Relaxed structures from a DFT study of interstitial H near the interface of Si3N4 on GaN(1-100)

They can include metastable forms and reference structures, such as a clean host or a free molecule. Learned potentials proposed many of the starting structures, and made any amorphous part.

A periodic cell (Ga80H19N150Si50, charge +1), relaxed in r2SCAN:
299
Lattice="12.7344 0 0 0 10.3688 0 -0.7444 -0.0573 24.4299" pbc="T T T"
Ga 4.676 2.415 0.44
Ga 7.778 2.592 0.445
Ga 10.93 2.44 0.513
N 4.543 4.472 0.526
Ga 1.451 2.52 0.649
N 1.413 9.617 0.614
N 10.821 4.46 0.749
N 1.258 4.574 0.667
N 7.683 4.609 0.705
N 10.837 9.691 0.693
Ga 1.252 7.707 0.892
Ga 10.824 7.73 0.927
Ga 4.556 7.76 0.923
N 4.733 9.694 0.858
Ga 7.711 7.722 0.96
N 7.763 9.659 0.981
Ga 2.903 5.199 1.429
N 9.332 1.953 1.541
Ga 12.529 10.338 1.514
N 3.078 1.916 1.597
N 12.533 1.924 1.554
N 6.241 2.001 1.584
Ga 3.022 10.323 1.624
Ga 9.351 0.016 1.735
Ga 6.108 5.144 1.684
Ga 9.273 5.14 1.736
Ga 12.427 5.151 1.679
N 2.898 7.103 1.745
Ga 6.216 0.063 1.795
N 6.096 7.072 1.843
N 12.407 7.102 1.847
N 9.275 7.078 1.88
H 4.005 4.213 2.938
N 3.09 4.454 3.347
Ga 12.508 2.53 3.428
Ga 9.335 2.555 3.439
N 12.522 9.716 3.421
Ga 2.982 2.43 3.459
Ga 6.181 2.567 3.463
N 6.11 4.52 3.523
N 9.312 4.496 3.546
N 12.517 4.489 3.505
N 2.974 9.702 3.475
Ga 2.942 7.742 3.562
Ga 6.143 7.769 3.619
Ga 9.312 7.756 3.648
Ga 12.47 7.765 3.612
N 6.169 9.723 3.589
N 9.354 9.717 3.554
N 1.373 1.919 4.383
N 4.584 1.928 4.418
N 7.758 1.94 4.414
N 10.932 1.929 4.391
Ga 1.364 10.327 4.39
Ga 10.958 10.348 4.428
Ga 7.766 -0.009 4.477
Ga 10.906 5.144 4.465
Ga 1.294 5.176 4.464
Ga 7.733 5.158 4.47
N 1.364 7.093 4.478
N 4.527 7.143 4.511
N 7.713 7.106 4.531
N 10.906 7.096 4.533
Ga 4.558 10.34 4.453
Ga 4.625 5.237 4.561
N 1.376 9.698 6.232
Ga 1.385 2.547 6.252
Ga 4.575 2.563 6.276
Ga 7.754 2.569 6.277
Ga 10.934 2.551 6.262
N 1.401 4.506 6.251
N 4.561 4.52 6.315
N 7.727 4.518 6.295
N 10.921 4.503 6.293
Ga 1.369 7.746 6.319
Ga 10.909 7.741 6.349
Ga 7.726 7.754 6.35
N 4.547 9.721 6.28
N 7.754 9.707 6.286
N 10.954 9.698 6.263
Ga 4.546 7.778 6.35
Ga 6.157 -0.008 7.177
N -0.198 1.917 7.189
N 2.973 1.937 7.189
N 6.16 1.946 7.213
N 9.348 1.923 7.195
Ga -0.218 5.135 7.21
Ga 9.32 5.143 7.233
Ga 2.971 5.163 7.237
N -0.219 7.087 7.217
N 2.954 7.111 7.228
N 9.312 7.095 7.246
Ga -0.197 10.331 7.197
Ga 9.356 10.338 7.18
Ga 2.949 10.351 7.19
Ga 6.162 5.166 7.26
N 6.131 7.117 7.251
Ga 2.984 2.582 9.047
N -0.203 4.483 9.031
N -0.18 9.679 9.025
N 2.96 9.712 9.013
N 6.154 9.726 8.98
N 9.347 9.679 8.984
Ga -0.19 2.531 9.059
Ga 6.168 2.592 9.08
Ga 9.348 2.551 9.057
N 2.986 4.531 9.062
N 6.152 4.534 9.077
N 9.298 4.498 9.063
Ga -0.241 7.724 9.05
Ga 9.288 7.726 9.083
Ga 2.954 7.759 9.061
Ga 6.138 7.773 9.089
Ga 4.569 0.034 9.877
Ga 7.761 -0.018 9.881
N 10.895 7.044 9.936
N 1.353 7.09 9.946
Ga 10.936 10.287 9.915
N 1.419 1.906 9.992
N 7.765 1.944 10
N 10.95 1.873 9.969
N 4.557 1.992 10.011
Ga 1.379 5.133 9.975
Ga 10.914 5.092 9.955
Ga 4.581 5.177 10.03
N 4.537 7.128 9.983
N 7.699 7.106 10.04
Ga 1.397 10.322 10.002
Ga 7.719 5.156 10.057
N 7.76 9.683 11.642
N 4.616 9.779 11.644
N 10.949 9.582 11.69
Ga 1.46 2.521 11.842
Ga 10.977 2.454 11.831
N 10.904 4.396 11.751
N 1.407 4.466 11.788
Ga 10.832 7.641 11.763
Ga 1.295 7.734 11.755
Ga 4.489 7.822 11.789
Ga 7.804 2.596 11.869
Ga 4.567 2.674 11.881
N 7.664 4.547 11.91
N 4.61 4.619 11.888
Ga 7.654 7.761 11.904
N 1.432 9.69 11.856
Ga 6.227 0.05 12.548
N -0.302 6.958 12.629
Ga 9.362 10.144 12.626
N 6.176 1.971 12.652
Ga -0.235 4.96 12.712
N 2.856 7.103 12.703
N 9.386 1.733 12.791
N -0.095 1.846 12.751
Ga 9.337 4.96 12.793
Ga 2.943 5.17 12.77
N 9.274 6.942 12.767
Ga -0.229 10.242 12.758
Ga 3.139 10.336 12.77
N 6.004 7.37 12.936
N 3.035 1.928 12.976
Ga 6.125 5.302 13.05
H 6.167 2.146 13.659
N 3.842 9.171 14.145
H 11.957 9.888 14.14
Si 2.67 7.986 14.229
N 8.963 9.202 14.211
N -0.317 4.038 14.347
Si -0.297 7.42 14.297
N 9.299 3.882 14.371
N 3.165 4.348 14.417
Si 9.281 7.546 14.447
Si 5.454 8.561 14.363
N 6.369 9.978 14.374
Si 9.582 2.192 14.513
Si -0.106 2.378 14.46
Si 2.913 2.662 14.648
N 1.056 8.453 14.61
N 6.022 5 14.993
N 10.885 7.516 14.964
N 11.168 1.775 15.129
Si 7.874 10.046 15.189
N 1.401 2.144 15.392
N 0.292 6.282 15.41
Si 4.478 4.423 15.522
N 8.427 6.327 15.493
H 11.171 0.857 15.559
N 8.578 1.235 15.628
N 2.876 7.147 15.686
N 4.277 2.65 15.799
Si -0.361 4.823 15.846
N 5.574 7.577 15.754
Si 9.179 4.686 15.855
Si 6.766 6.314 16.035
H 10.941 7.294 15.952
Si 1.274 7.439 16.09
H 7.325 3.521 16.443
N 10.777 4.852 16.513
N 7.685 9.049 16.549
Si 4.193 7.114 16.689
H 6.707 8.816 16.695
N 2.228 0.106 16.886
N 8.246 3.567 16.881
N 4.261 5.37 16.984
Si 1.617 1.753 17.134
H 1.589 4.864 17.106
N 0.646 4.506 17.228
Si 8.643 1.89 17.296
Si 4.426 2.236 17.463
N 0.79 8.016 17.564
H 9.904 9.77 17.576
Si 1.035 9.718 17.839
N 6.612 6.258 17.896
Si 8.531 9.469 17.949
N 12.041 9.948 17.932
N 4.784 0.595 18.025
N 2.849 2.516 18.132
Si 10.86 5.345 18.122
N 3.841 8.097 18.077
Si 3.428 9.841 18.093
N 5.621 3.287 18.232
Si 5.372 5.09 18.244
N 7.737 0.669 18.309
N 0.232 2.003 18.262
N 10.096 2.12 18.274
N 10.898 7.039 18.298
Si 12.076 8.213 18.461
Si 11.496 1.05 18.695
Si 0.367 3.704 18.715
H 2.319 6.202 18.865
Si 6.208 0.272 19.026
N 9.329 5.134 18.974
N 8.457 8.082 18.967
N 11.575 4.225 19.241
N 2.082 9.848 19.229
Si 6.856 7.508 19.274
Si 9.958 3.523 19.405
Si 9.532 6.843 19.385
Si 3.415 7 19.407
N 6.038 9.003 19.414
N 4.755 5.85 19.701
Si 2.76 2.882 19.849
Si 5.794 2.771 19.899
N 1.569 4.167 19.906
H 7.503 4.357 19.889
N -0.155 8.361 20.073
H 5.31 8.926 20.12
N 11.036 0.452 20.355
N 6.014 1.176 20.508
N 4.311 3.264 20.502
Si 1.475 8.927 20.506
N 6.952 3.846 20.584
N 2.82 7.839 20.811
N 9.445 2.833 20.93
H 12.067 3.338 20.933
N 2.104 1.81 20.989
N 9.97 6.886 21.007
N 6.877 7.214 21.003
Si 4.777 4.799 21.103
H 10.684 6.18 21.21
Si 11.864 9.502 21.159
H 2.739 1.105 21.337
H 7.058 6.261 21.285
Si 1.745 4.978 21.446
Si 10.611 1.704 21.546
N -0.646 2.53 21.548
N 0.688 9.782 21.798
Si 8.018 3.235 21.872
N 3.344 5.219 21.868
Si 0.949 2.317 22.137
Si 5.882 1.012 22.29
N 1.142 6.389 22.339
H 11.535 3.89 22.447
Si 9.778 7.828 22.382
Si 6.926 8.264 22.434
Si 2.607 7.449 22.494
N 10.975 9.058 22.534
N 1.206 3.917 22.648
N 8.505 9.031 22.643
N 5.571 4.842 22.687
N 5.73 9.586 22.667
N 11.425 4.838 22.839
N 7.112 2.105 22.906
N 8.433 4.605 22.858
N 2.676 9.178 23.115
N 10.133 1.321 23.194
N 4.423 1.257 23.304
Si 0.3 5.191 23.384
Si 4.067 5.29 23.418
Si 9.824 10.021 23.38
Si 1.204 10.08 23.372
Si 6.98 5.336 23.522
Si 4.176 9.923 23.525
N 1.015 1.389 23.555
Si 9.936 5.159 23.571
N 9.886 6.821 23.733
N 3.717 6.915 23.687
N 6.878 7.033 23.651
H 0.017 6.826 24.071
H 6.962 9.859 24.425

A periodic cell (Ga80H19N150Si50, charge -1), relaxed in r2SCAN:
299
Lattice="12.7344 0 0 0 10.3688 0 -0.7444 -0.0573 24.4299" pbc="T T T"
H 7.73 9.902 0.005
Ga 4.697 2.376 0.487
Ga 10.976 2.432 0.537
Ga 7.8 2.581 0.456
N 4.527 4.427 0.537
N 1.192 5.54 0.527
N 10.833 4.463 0.725
N 7.679 4.591 0.698
N 10.832 9.7 0.682
Ga 1.569 2.199 0.807
Ga 1.283 7.607 0.788
N 4.795 9.632 0.85
N 1.486 9.697 0.764
Ga 4.564 7.708 0.93
Ga 10.799 7.756 0.918
Ga 7.705 7.701 0.967
N 7.79 9.639 0.989
H 1.722 3.657 1.251
N 9.356 1.956 1.544
Ga 2.868 5.178 1.501
N 12.51 1.842 1.589
N 6.294 1.973 1.589
Ga 12.409 5.285 1.646
Ga 12.549 10.267 1.571
Ga 9.368 0.021 1.741
N 3.265 1.747 1.692
Ga 6.08 5.099 1.687
Ga 9.275 5.129 1.728
Ga 3.105 10.216 1.717
Ga 6.238 0.039 1.8
N 6.116 7.032 1.844
N 2.96 7.145 1.797
N 12.36 7.235 1.84
N 9.269 7.064 1.875
Ga 3.059 2.557 3.432
Ga 9.353 2.558 3.443
Ga 12.535 2.554 3.408
N 2.972 4.517 3.409
N 12.506 4.517 3.445
Ga 6.197 2.558 3.461
N 6.134 4.495 3.517
N 9.314 4.497 3.542
N 12.534 9.733 3.486
Ga 2.952 7.725 3.591
Ga 6.13 7.738 3.62
Ga 9.323 7.748 3.641
Ga 12.489 7.787 3.619
N 3.006 9.672 3.569
N 6.18 9.704 3.6
N 9.372 9.715 3.56
Ga 1.396 -0.009 4.398
Ga 10.972 -0.007 4.439
N 1.416 1.946 4.363
N 4.619 1.933 4.442
N 7.78 1.927 4.421
N 10.95 1.944 4.4
Ga 1.38 5.138 4.375
Ga 4.53 5.148 4.415
Ga 10.93 5.148 4.435
Ga 7.722 5.153 4.454
N 1.351 7.09 4.489
N 4.544 7.093 4.522
N 7.723 7.103 4.532
N 10.91 7.098 4.536
Ga 7.777 10.347 4.474
Ga 4.574 10.351 4.471
Ga 1.399 2.562 6.223
N 1.386 4.513 6.244
Ga 4.588 2.573 6.271
Ga 7.762 2.566 6.27
Ga 10.947 2.56 6.255
N 4.558 4.522 6.274
N 7.732 4.513 6.292
N 10.925 4.509 6.283
Ga 1.37 7.742 6.299
Ga 4.554 7.75 6.327
Ga 7.73 7.747 6.342
Ga 10.915 7.74 6.341
N 1.385 9.704 6.251
N 4.565 9.706 6.302
N 7.764 9.702 6.296
N 10.957 9.7 6.28
Ga 6.164 -0.013 7.178
N -0.186 1.92 7.189
N 2.983 1.934 7.191
N 6.174 1.941 7.224
N 9.358 1.925 7.201
Ga -0.204 5.138 7.184
Ga 9.324 5.143 7.215
Ga 2.969 5.155 7.195
Ga 6.144 5.16 7.217
N -0.218 7.093 7.226
N 2.956 7.108 7.229
Ga -0.185 10.334 7.194
Ga 2.961 10.347 7.185
Ga 9.363 10.339 7.181
N 6.141 7.112 7.258
N 9.316 7.094 7.252
Ga -0.183 2.535 9.044
Ga 2.989 2.583 9.031
Ga 9.354 2.553 9.05
N -0.203 4.487 9.029
Ga -0.236 7.725 9.043
Ga 2.958 7.755 9.046
N -0.176 9.681 9.036
N 2.967 9.71 9.023
N 6.163 9.724 8.992
N 9.351 9.68 8.995
Ga 6.173 2.593 9.07
N 2.989 4.532 9.051
N 6.152 4.535 9.063
N 9.301 4.5 9.062
Ga 9.292 7.725 9.078
Ga 6.141 7.768 9.08
Ga 4.574 0.032 9.875
Ga 7.765 -0.018 9.882
Ga 10.919 5.093 9.945
N 10.897 7.046 9.943
Ga 10.943 10.288 9.915
N 1.425 1.907 9.994
N 7.771 1.945 10.005
N 10.957 1.874 9.971
N 4.561 1.992 10.013
Ga 1.383 5.131 9.958
Ga 4.581 5.174 10.012
Ga 7.717 5.155 10.04
N 1.357 7.09 9.95
N 4.54 7.126 9.987
N 7.702 7.105 10.046
Ga 1.403 10.322 9.996
N 7.763 9.683 11.65
N 4.619 9.778 11.649
N 10.952 9.583 11.698
Ga 1.463 2.522 11.834
Ga 10.98 2.455 11.825
N 10.905 4.398 11.752
N 1.41 4.467 11.785
Ga 10.836 7.641 11.763
Ga 1.299 7.732 11.752
Ga 4.492 7.819 11.784
Ga 7.805 2.596 11.863
Ga 4.57 2.671 11.873
N 7.663 4.548 11.907
N 4.612 4.618 11.885
Ga 7.654 7.759 11.899
N 1.435 9.689 11.861
Ga 6.228 0.048 12.549
N -0.3 6.956 12.636
Ga 9.365 10.143 12.628
N 6.178 1.97 12.654
Ga -0.232 4.957 12.708
N 2.858 7.101 12.709
N 9.388 1.733 12.792
N -0.092 1.848 12.752
Ga 9.337 4.959 12.788
Ga 2.946 5.166 12.766
N 9.274 6.941 12.773
Ga -0.224 10.243 12.757
Ga 3.14 10.332 12.769
N 6.004 7.369 12.942
N 3.038 1.926 12.98
Ga 6.123 5.299 13.047
H 6.169 2.149 13.661
H 11.973 9.899 14.148
Si 2.67 7.983 14.234
N 3.841 9.169 14.152
N 8.969 9.201 14.218
N -0.309 4.037 14.35
Si -0.294 7.413 14.303
N 9.3 3.883 14.372
N 3.164 4.344 14.418
Si 5.452 8.555 14.367
N 6.369 9.972 14.376
Si 9.582 2.192 14.512
Si -0.103 2.377 14.46
Si 9.28 7.543 14.451
N 1.056 8.447 14.617
Si 2.911 2.657 14.65
N 6.018 4.995 14.997
N 10.885 7.51 14.969
N 11.168 1.777 15.129
Si 7.875 10.043 15.189
N 1.402 2.134 15.395
N 0.294 6.278 15.42
Si 4.474 4.418 15.53
N 8.423 6.324 15.501
H 11.171 0.863 15.566
N 8.577 1.233 15.626
N 2.877 7.146 15.693
N 4.268 2.646 15.809
N 5.569 7.572 15.762
Si 9.18 4.683 15.858
Si -0.357 4.817 15.851
Si 6.76 6.307 16.045
H 10.942 7.295 15.958
Si 1.274 7.439 16.099
H 7.322 3.52 16.451
N 10.779 4.847 16.514
N 7.683 9.045 16.547
Si 4.188 7.109 16.704
H 6.704 8.817 16.697
N 2.225 0.09 16.898
N 8.246 3.562 16.88
N 4.255 5.363 16.991
Si 1.616 1.737 17.141
H 1.589 4.855 17.116
N 0.647 4.493 17.233
Si 8.644 1.885 17.299
Si 4.419 2.227 17.475
N 0.793 8.008 17.574
H 9.902 9.762 17.567
N 6.601 6.247 17.905
Si 8.53 9.462 17.948
Si 1.035 9.709 17.861
N 12.039 9.938 17.926
N 4.783 0.584 18.025
N 2.843 2.495 18.149
Si 10.863 5.334 18.126
N 3.833 8.083 18.093
Si 3.426 9.83 18.111
N 5.622 3.278 18.229
N 7.736 0.662 18.304
N 0.229 1.987 18.259
N 10.096 2.112 18.269
Si 5.359 5.079 18.261
N 10.903 7.029 18.3
Si 12.079 8.206 18.472
Si 11.492 1.035 18.7
Si 0.368 3.684 18.721
H 2.307 6.194 18.884
Si 6.208 0.264 19.031
N 9.332 5.126 18.972
N 8.459 8.07 18.955
N 11.575 4.209 19.236
N 2.083 9.846 19.247
Si 6.859 7.5 19.281
Si 9.96 3.513 19.413
Si 9.535 6.835 19.389
Si 3.402 6.989 19.437
N 6.038 8.993 19.406
N 4.734 5.826 19.717
Si 5.805 2.756 19.9
Si 2.752 2.851 19.881
N 1.555 4.127 19.92
H 7.512 4.346 19.892
N -0.148 8.372 20.074
H 5.331 8.921 20.135
N 11.037 0.445 20.345
N 6.022 1.16 20.507
N 4.318 3.235 20.488
Si 1.483 8.93 20.542
N 6.965 3.821 20.577
N 2.828 7.835 20.833
N 9.453 2.823 20.93
H -0.626 3.289 20.934
N 9.961 6.887 21.005
N 6.876 7.202 20.999
N 2.123 1.816 21.065
Si 4.744 4.768 21.121
H 10.645 6.157 21.235
Si 11.873 9.503 21.172
H 7.02 6.244 21.284
H 2.804 1.193 21.483
Si 1.712 4.931 21.469
Si 10.616 1.692 21.553
N -0.629 2.49 21.556
N 0.685 9.758 21.84
Si 8.02 3.221 21.877
N 3.306 5.119 21.888
Si 0.943 2.301 22.215
N 1.091 6.383 22.25
Si 5.882 0.99 22.303
H 11.481 3.9 22.38
Si 9.765 7.832 22.381
Si 6.919 8.251 22.443
Si 2.546 7.448 22.526
N 10.941 9.074 22.509
N 8.487 9.026 22.645
N 1.147 3.914 22.72
N 5.546 4.829 22.687
N 11.367 4.851 22.748
N 5.725 9.565 22.652
N 8.411 4.604 22.845
N 7.117 2.087 22.903
N 2.677 9.156 23.135
N 10.127 1.324 23.189
N 4.432 1.233 23.312
Si 0.233 5.248 23.299
Si 4.022 5.237 23.438
Si 9.814 10.027 23.386
Si 6.956 5.318 23.524
Si 4.178 9.895 23.54
Si 1.187 10.004 23.46
N 1.044 1.328 23.582
Si 9.916 5.157 23.556
N 6.865 7.017 23.648
N 9.887 6.821 23.724
N 3.661 6.86 23.683
H 0.281 7.831 23.7

A periodic cell (Ga80H19N150Si50, charge -1), relaxed in r2SCAN:
299
Lattice="12.7344 0 0 0 10.3688 0 -0.7444 -0.0573 24.4299" pbc="T T T"
H 7.711 9.901 0.001
Ga 4.694 2.398 0.452
Ga 10.916 2.418 0.519
Ga 7.781 2.586 0.461
N 4.549 4.46 0.535
N 1.277 4.66 0.648
N 1.425 9.605 0.629
N 10.824 4.449 0.75
N 7.686 4.601 0.705
N 10.819 9.664 0.681
Ga 1.459 2.54 0.811
N 4.76 9.657 0.849
Ga 1.269 7.686 0.901
Ga 4.553 7.731 0.935
Ga 10.825 7.714 0.937
Ga 7.707 7.704 0.971
N 7.769 9.641 0.985
N 12.446 1.844 1.519
N 9.318 1.945 1.543
Ga 12.52 10.304 1.515
N 3.194 1.854 1.577
N 6.267 1.984 1.581
Ga 2.928 5.136 1.588
Ga 3.052 10.309 1.643
Ga 9.353 0.01 1.738
Ga 6.093 5.113 1.694
Ga 9.277 5.126 1.747
Ga 12.448 5.144 1.703
Ga 6.221 0.051 1.798
N 2.908 7.091 1.756
N 6.101 7.05 1.847
N 9.274 7.065 1.887
N 12.406 7.105 1.85
H 1.408 3.176 2.459
Ga 2.938 2.584 3.394
Ga 9.357 2.552 3.448
Ga 12.619 2.565 3.377
N 12.527 9.701 3.43
Ga 6.164 2.566 3.459
N 6.135 4.506 3.52
N 12.463 4.527 3.539
N 3.008 4.558 3.472
N 2.978 9.68 3.485
N 9.302 4.493 3.556
Ga 2.938 7.724 3.576
Ga 6.128 7.758 3.624
Ga 12.476 7.751 3.625
N 6.165 9.719 3.595
N 9.359 9.719 3.558
Ga 9.31 7.758 3.652
Ga 4.54 -0.001 4.439
Ga 10.977 -0.003 4.417
N 4.565 1.945 4.403
N 7.762 1.936 4.415
N 10.967 1.941 4.38
Ga 1.373 5.135 4.402
Ga 4.551 5.165 4.445
Ga 1.377 10.325 4.399
Ga 7.764 -0.009 4.472
N 1.402 1.876 4.457
Ga 10.9 5.148 4.472
Ga 7.717 5.153 4.462
N 1.351 7.095 4.494
N 4.533 7.117 4.508
N 7.711 7.106 4.534
N 10.892 7.104 4.544
Ga 4.565 2.57 6.247
Ga 10.945 2.552 6.24
Ga 1.387 2.545 6.259
Ga 7.751 2.569 6.266
N 1.382 4.505 6.266
N 4.558 4.523 6.288
N 7.724 4.518 6.3
N 10.908 4.503 6.31
Ga 1.363 7.732 6.312
Ga 10.907 7.746 6.346
Ga 4.541 7.761 6.322
Ga 7.721 7.752 6.344
N 1.376 9.681 6.254
N 4.544 9.716 6.276
N 7.753 9.706 6.29
N 10.954 9.703 6.267
Ga 6.148 -0.008 7.163
N -0.204 1.916 7.211
N 2.983 1.933 7.21
N 6.156 1.945 7.212
N 9.349 1.927 7.195
Ga -0.215 5.13 7.195
Ga 9.313 5.142 7.228
Ga 2.966 5.15 7.205
Ga 6.138 5.162 7.227
N 2.954 7.104 7.232
N 12.506 7.086 7.229
Ga -0.193 10.333 7.193
Ga 2.949 10.348 7.182
Ga 9.357 10.343 7.171
N 6.127 7.117 7.253
N 9.306 7.097 7.254
Ga 2.986 2.584 9.041
Ga 9.347 2.553 9.045
N -0.21 4.487 9.042
Ga -0.243 7.724 9.045
Ga 2.953 7.756 9.047
N -0.183 9.679 9.036
N 2.961 9.711 9.021
N 6.152 9.728 8.98
N 9.345 9.683 8.988
Ga -0.195 2.535 9.055
Ga 6.162 2.595 9.062
N 2.985 4.533 9.062
N 6.146 4.538 9.07
N 9.292 4.501 9.073
Ga 9.285 7.729 9.078
Ga 6.132 7.773 9.076
Ga 4.567 0.035 9.873
Ga 7.756 -0.014 9.873
Ga 10.911 5.095 9.95
N 10.889 7.048 9.945
Ga 10.935 10.29 9.912
N 1.419 1.909 10.001
N 7.762 1.948 10
N 10.944 1.876 9.978
N 4.559 1.994 10.019
Ga 1.378 5.133 9.964
Ga 4.576 5.177 10.017
Ga 7.71 5.158 10.045
N 1.352 7.092 9.951
N 4.535 7.129 9.988
N 7.694 7.109 10.044
Ga 1.397 10.324 9.995
N 7.758 9.688 11.644
N 4.615 9.782 11.648
N 10.946 9.587 11.696
Ga 1.458 2.526 11.838
Ga 10.973 2.459 11.828
N 10.9 4.402 11.758
N 1.406 4.471 11.791
Ga 10.832 7.646 11.763
Ga 1.296 7.737 11.751
Ga 4.488 7.824 11.783
Ga 7.799 2.6 11.858
Ga 4.568 2.676 11.875
N 4.609 4.623 11.889
N 7.659 4.552 11.911
Ga 7.65 7.764 11.896
N 1.431 9.694 11.862
Ga 6.225 0.053 12.547
N -0.303 6.963 12.637
Ga 9.358 10.148 12.624
N 6.176 1.975 12.656
Ga -0.236 4.963 12.71
N 2.854 7.106 12.71
Ga 3.137 -0.031 12.768
N 9.382 1.738 12.794
N -0.097 1.852 12.755
Ga 9.333 4.963 12.79
Ga 2.942 5.171 12.768
N 9.27 6.946 12.772
Ga -0.23 10.248 12.755
N 6.001 7.375 12.941
N 3.035 1.931 12.983
Ga 6.121 5.303 13.047
H 6.17 2.152 13.662
H 11.966 9.898 14.145
Si 2.668 7.99 14.233
N 3.84 9.176 14.151
N 8.965 9.207 14.215
Si -0.297 7.422 14.303
N 9.298 3.888 14.375
N -0.312 4.044 14.352
N 3.162 4.352 14.421
Si 9.278 7.549 14.448
Si 5.452 8.562 14.363
N 6.368 9.978 14.376
Si 9.579 2.197 14.513
Si -0.106 2.383 14.462
N 1.055 8.455 14.619
Si 2.91 2.664 14.652
N 6.018 5.001 14.997
N 10.883 7.519 14.969
N 11.165 1.783 15.131
Si 7.873 10.049 15.19
N 1.4 2.145 15.398
N 0.29 6.287 15.421
Si 4.473 4.426 15.529
N 8.424 6.33 15.499
H 11.169 0.866 15.564
N 8.577 1.238 15.629
N 2.876 7.152 15.692
N 4.27 2.654 15.809
N 5.571 7.579 15.758
Si 9.18 4.689 15.86
Si -0.359 4.825 15.851
Si 6.761 6.314 16.04
H 10.938 7.302 15.958
Si 1.274 7.445 16.099
H 7.325 3.521 16.453
N 10.778 4.857 16.515
N 7.684 9.05 16.55
Si 4.191 7.118 16.698
H 6.707 8.818 16.698
N 2.228 0.104 16.894
N 8.249 3.567 16.884
N 4.258 5.373 16.99
Si 1.617 1.751 17.145
H 1.587 4.865 17.115
N 0.645 4.502 17.233
Si 8.649 1.89 17.301
Si 4.422 2.238 17.475
N 0.798 8.017 17.576
H 9.906 9.766 17.568
N 6.608 6.256 17.899
Si 8.534 9.467 17.95
Si 1.04 9.719 17.856
N 12.045 9.947 17.938
N 4.789 0.594 18.021
N 2.847 2.508 18.149
Si 10.864 5.344 18.126
N 3.841 8.099 18.085
Si 3.43 9.844 18.104
N 5.622 3.289 18.232
N 7.743 0.668 18.306
N 0.233 2.001 18.27
N 10.102 2.12 18.274
Si 5.365 5.089 18.256
N 10.909 7.039 18.306
Si 12.087 8.213 18.48
Si 11.499 1.045 18.709
Si 0.373 3.703 18.727
H 2.317 6.214 18.878
Si 6.212 0.272 19.028
N 9.333 5.134 18.971
N 8.464 8.076 18.961
N 11.578 4.224 19.24
N 2.088 9.86 19.241
Si 6.862 7.505 19.279
Si 9.964 3.522 19.414
Si 9.54 6.84 19.394
Si 3.415 7.006 19.427
N 6.045 9.002 19.407
N 4.748 5.844 19.71
Si 5.801 2.769 19.904
Si 2.754 2.88 19.878
N 1.575 4.173 19.902
H 7.513 4.353 19.891
N -0.138 8.373 20.086
H 5.34 8.931 20.138
N 11.034 0.446 20.354
N 6.021 1.171 20.503
N 4.318 3.256 20.498
Si 1.488 8.952 20.536
N 6.963 3.837 20.582
N 2.833 7.855 20.823
N 9.449 2.831 20.927
N 2.114 1.829 21.046
H 12.069 3.346 20.977
N 9.975 6.878 21.01
N 6.88 7.205 20.998
Si 4.766 4.79 21.119
H 10.671 6.157 21.228
Si 11.869 9.505 21.177
H 7.01 6.246 21.283
H 2.8 1.205 21.453
Si 1.735 4.988 21.455
Si 10.609 1.698 21.554
N -0.644 2.514 21.555
N 0.685 9.802 21.821
Si 8.022 3.23 21.88
N 3.335 5.186 21.88
Si 0.94 2.33 22.198
Si 5.889 0.999 22.296
N 1.147 6.412 22.329
Si 9.775 7.816 22.389
Si 6.929 8.252 22.441
H 11.542 3.913 22.472
Si 2.602 7.472 22.514
N 10.969 9.047 22.532
N 1.175 3.944 22.642
N 8.502 9.019 22.626
N 5.566 4.841 22.689
N 5.735 9.572 22.654
N 11.424 4.868 22.83
N 7.115 2.098 22.901
N 8.434 4.601 22.855
N 2.673 9.195 23.113
N 10.106 1.304 23.176
N 4.436 1.244 23.294
Si 0.305 5.227 23.404
Si 4.052 5.279 23.436
Si 9.816 10.007 23.383
Si 1.201 10.109 23.409
Si 6.978 5.325 23.531
Si 4.184 9.911 23.533
N 1.004 1.415 23.615
Si 9.937 5.152 23.585
N 9.869 6.814 23.737
N 3.723 6.915 23.677
N 6.878 7.023 23.651
H -0.004 6.909 24.033
